| crystal | system | functional | remark | result |
|---|---|---|---|---|
| regular Si-O bond near the interface of SiO2 on Si(001) | 0.7 Å into the amorphous SiO2 from interface 1, total charge 0, reaction: among the atoms of Si-O + H2O, a step that breaks O-H and forms Si-O and O-H | RPBE | one path at one site in one model; the reactants have a lower arrangement; not checked against measurements | energy of the reaction-path starting point relative to the neutral site and H$_{2}$O at infinite separation 0.97 eV |
| O vacancy near the interface of SiO$_{2}$ on Si$_{0.75}$Ge$_{0.25}$(001) at the in-plane lattice constant of Si | 0.9 Å into the Si0.75Ge0.25 from interface 1, total charge 0, reaction: Si-Si + H2O → Si-OH + H-Si | DFT (r2SCAN) | one path at one site in one model; not checked against measurements | energy of the reaction-path starting point relative to the neutral site and H$_{2}$O at infinite separation -0.24 eV; energy of the transition state with respect to the neutral site plus free H$_{2}$O 0.73 eV; E$_{FS}$ − E(site⁰) − E(H$_{2}$O, gas) -0.90 eV |